{"formula": "MoPd₂", "sg": "Cmcm", "xc": "LDA", "remark": "doubtful: it includes the strain energy of another functional's geometry", "formation enthalpy [eV per atom]": -0.13}
{"formula": "BaLaZn4", "sg": "P6/mmm", "xc": "PBEsol", "formation enthalpy [eV per atom]": -0.26}
{"formula": "KRhSe₂", "sg": "R3̄m", "xc": "r2SCAN", "formation enthalpy [eV per atom]": -0.87}
{"formula": "NiAs-type PdTe", "experiment": "formation enthalpy = -37.7 kJ/mol (kotulskite, 298.15 K)", "xc": "r2SCAN+rVV10", "remark": "doubtful: it includes the strain energy of another functional's geometry", "formation enthalpy [eV per atom]": -0.36}
{"formula": "Pt₄Cu", "sg": "I4/m", "xc": "MS-B86bl", "remark": "doubtful: it includes the strain energy of another functional's geometry", "formation enthalpy [eV per atom]": -0.07}
{"formula": "CaMg₂CdTe₃Se", "sg": "Immm", "xc": "rMS-RPBEl", "formation enthalpy [eV per atom]": -0.94}
{"formula": "Ir16NiPt", "sg": "C2/m", "xc": "MACE-MPA-0 (machine-learned potential)", "formation enthalpy [eV per atom]": 0.02}
{"formula": "Cs₃HSe₂O₈ phase III", "xc": "HSE06", "formation enthalpy [eV per atom]": -1.29}
{"formula": "BaAgZn2", "sg": "R-3m", "xc": "r2SCAN+SOC", "formation enthalpy [eV per atom]": -0.21}
{"formula": "RbBa2TaO5", "sg": "Immm", "xc": "MACE-MPA-0 (machine-learned potential)", "formation enthalpy [eV per atom]": -2.79}
{"formula": "Cu₄MnNiGe₂S₈", "sg": "Amm2", "xc": "MACE-MPA-0 (machine-learned potential)", "formation enthalpy [eV per atom]": -0.37}
{"formula": "Rb₂In₃", "sg": "I4/mmm", "xc": "r2SCAN+D3(BJ)", "remark": "doubtful: it includes the strain energy of another functional's geometry", "formation enthalpy [eV per atom]": -0.27}
{"formula": "WPtAu", "sg": "P4/nmm", "xc": "r2SCAN+rVV10", "remark": "doubtful: it includes the strain energy of another functional's geometry", "formation enthalpy [eV per atom]": -0.11}
{"formula": "Cu₂ZnGa₂Se₄S", "sg": "Cm", "xc": "LDA", "formation enthalpy [eV per atom]": -0.53}
{"formula": "Ta₄SeS", "sg": "Imma", "xc": "MACE-MPA-0 (machine-learned potential)", "remark": "doubtful: it includes the strain energy of another functional's geometry", "formation enthalpy [eV per atom]": -0.51}
{"formula": "SnSiO₄", "sg": "Pc", "xc": "SevenNet-0 (machine-learned potential)", "formation enthalpy [eV per atom]": -2.09}
{"formula": "Ba₄HfSn₂RuO₁₂", "sg": "R3̄m", "xc": "r2SCAN", "formation enthalpy [eV per atom]": -2.68}
{"formula": "W₃Pt", "sg": "Pm3̄n", "xc": "HSE06", "remark": "doubtful: it includes the strain energy of another functional's geometry", "formation enthalpy [eV per atom]": 0.06}
{"formula": "Na₂LiCa₆N₃Te₃", "sg": "C2/m", "xc": "HSE06", "formation enthalpy [eV per atom]": -1.07}
{"formula": "Au2CuZn4", "sg": "R-3m", "xc": "PBEsol", "formation enthalpy [eV per atom]": -0.15}
{"formula": "FeRu₄CoAl₆", "sg": "Amm2", "xc": "r2SCAN", "remark": "not the ground state", "formation enthalpy [eV per atom]": -0.64}
{"formula": "Ag4Cu", "sg": "C2/c", "xc": "MS-PBEl", "remark": "doubtful: it includes the strain energy of another functional's geometry", "formation enthalpy [eV per atom]": 0.06}
{"formula": "Al5P3As2", "sg": "C2", "xc": "r2SCAN", "formation enthalpy [eV per atom]": -0.70}
{"formula": "Ti₃Ir₂CoGa₂Al", "sg": "Amm2", "xc": "MS-PBEl", "remark": "doubtful: it includes the strain energy of another functional's geometry", "formation enthalpy [eV per atom]": -0.78}
{"formula": "CsRb₃Pd₂Se₄", "sg": "Cm", "xc": "r2SCAN", "formation enthalpy [eV per atom]": -1.05}
{"formula": "Mg₁₂Zn₂In₃Ga", "sg": "P6̄", "xc": "vdW-DF-C09", "remark": "doubtful: it includes the strain energy of another functional's geometry", "formation enthalpy [eV per atom]": -0.11}
{"formula": "Sc₂ZrO", "sg": "P6₃/mmc", "xc": "SevenNet-l3i5 (machine-learned potential)", "remark": "doubtful: it relaxed to a cell whose proportions differ from the given one's by over 8%", "formation enthalpy [eV per atom]": -1.23}
{"formula": "YPt2Ga", "sg": "P63/mmc", "xc": "HSE06", "remark": "doubtful: it includes the strain energy of another functional's geometry", "formation enthalpy [eV per atom]": -1.22}
{"formula": "W₂CoNi₂Si₄", "sg": "Imm2", "xc": "r2SCAN", "formation enthalpy [eV per atom]": -0.02}
{"formula": "Rh2In3", "sg": "P-3m1", "xc": "LDA", "remark": "doubtful: it includes the strain energy of another functional's geometry", "formation enthalpy [eV per atom]": -0.37}
{"formula": "NaLiAl₂Se₄", "sg": "I4̄", "xc": "PET-OMAD-S+D3(BJ) (machine-learned potential)", "remark": "doubtful: it relaxed to a cell whose proportions differ from the given one's by over 8%", "formation enthalpy [eV per atom]": -0.97}
{"formula": "InPd₄BiSb₂", "sg": "Imm2", "xc": "HSE06", "formation enthalpy [eV per atom]": -0.57}